When a surface O atom (bonded to Hf, and to Cl of the adsorbate; 1.2 Å above the adsorbate-free surface's top heavy atom) beside reacted ClF3 (split into ClF (on O) and 2 × F (on Hf)) on bare (-111) surface of monoclinic HfO<sub>2</sub> (coverage = 0.76/nm2) is calculated with r2SCAN on r2SCAN+rVV10 geometries (remark: other products may be lower; less sure, as electrons probably drifted into a level that the hole pulls down), the atoms-in-molecules (AIM) charge on O with the core vacancy present and its charge counted is -0.52 e. We ran r²SCAN on Al on Zn's site next to Sn on Zn's site in wurtzite ZnO (space group P63mc) (charge +1) and found that its Bader charge of one O atom 3.8 Å from the defect center is -1.28 e, its average net Bader charge of 4 zinc atoms at a distance of 4.1 Å from the defect centre is 1.27 e, its Bader charge of one O atom 4.6 Å from the defect center is -1.28 e and its average net Bader charge of 2 zinc atoms at a distance of 4.6 Å from the defect centre is 1.27 e. When an O atom (in C9H21O6Ti; bonded to 2 O) of the adsorbed product of the step O-Ti(OiPr)3* + O3 → O-Ti(OiPr)2(OCMe2-OOOH)* (earlier: Ti(OiPr)4 binds at O-H and loses OiPr as iPrOH) on hydroxylated (001) face of anatase-phase TiO<sub>2</sub> bearing 4.7 terminal OH groups per square nanometer (coverage = 0.78/nm2) is calculated with r2SCAN on r2SCAN+rVV10 geometries (remark: the real surface's full reconstruction is left out; the product may have lower forms; less sure, as electrons probably drifted into a level that the hole pulls down), the atoms-in-molecules (AIM) charge on O with the core vacancy present and its charge counted is 0.00 e and the ΔN<sub>Bader</sub> of the adsorbate (core-hole state minus ground state, overestimates charge transfer) is 0.14. We ran r²SCAN on W replacing Sn (WSn) in rutile SnO<sub>2</sub> (q = +2) and found that its average net Bader charge of 4 oxygen atoms at a distance of 1.9 Å from the defect centre is -1.19 e, its average net Bader charge of 2 oxygen atoms at a distance of 2.0 Å from the defect centre is -1.21 e, its average net Bader charge of 2 tin atoms at a distance of 3.2 Å from the defect centre is 2.57 e, its average net Bader charge of 4 oxygen atoms at a distance of 3.6 Å from the defect centre is -1.27 e and its average net Bader charge of 3 tin atoms at a distance of 3.7 Å from the defect centre is 2.58 e. When an O atom (in CH3O3S; bonded to S; accepting 2 H bonds from O; one of 2 alike) of the adsorbed product of the step OH* + MeSO3H → O3SMe* + H2O on surface-hydroxylated (0001) α-Al<sub>2</sub>O<sub>3</sub> (areal density of bridging OH = 15.3 nm⁻²) (coverage = 0.73/nm2) is calculated with r2SCAN on r2SCAN+rVV10 geometries (remark: the product may have lower forms), the O Bader charge (ground state) is -1.35 e, the atoms-in-molecules (AIM) charge on O with the core vacancy present and its charge counted is -0.75 e, the ΔN<sub>Bader</sub> of the adsorbate (core-hole state minus ground state, overestimates charge transfer) is 0.11 and the spread of the O 1s initial-state shifts across like atoms (highest minus lowest) is 0.06 eV. We ran r2SCAN on r2SCAN+rVV10 geometries on a surface O atom (bonded to H, Ti and 2 Sr; donating an H bond to O; 1.5 Å below the surface's top heavy atom; one of 4 alike) of hydroxylated tetragonal SrTiO3(001), SrO-ended, with 3.3 OH that bridge two Sr and 3.3 lattice OH per nm² (remark: the real surface's full reconstruction is left out; the surface is metastable, as it has a lower form) and found that its O Bader charge (ground state) is -1.42 e and its atoms-in-molecules (AIM) charge on O with the core vacancy present and its charge counted is -0.88 e. We ran r2SCAN on r2SCAN+rVV10 geometries on an O atom (in O3Ru; bonded to Ru) of the adsorbed product of the step RuO4 → RuO3* + O* on bare Ru(0001) surface (coverage = 0.99/nm2) (remark: the product may have lower forms) and found that its O Bader charge (ground state) is -0.63 e, its atoms-in-molecules (AIM) charge on O with the core vacancy present and its charge counted is -0.51 e and its ΔN<sub>Bader</sub> of the adsorbate (core-hole state minus ground state, overestimates charge transfer) is 0.94. When Ge replacing Si paired with C replacing Si (GeSi–CSi) in α-quartz SiO<sub>2</sub> (q = 0) is calculated with r²SCAN, the Bader charge of one O atom 0.7 Å from the defect center is -1.20 e, the Bader charge of one O atom 1.9 Å from the defect center is -1.41 e, the Bader charge of one O atom 2.3 Å from the defect center is -1.46 e, the Bader charge of one O atom 2.4 Å from the defect center is -1.40 e, the Bader charge of one O atom 2.5 Å from the defect center is -1.40 e and the Bader charge of one O atom 2.7 Å from the defect center is -1.46 e.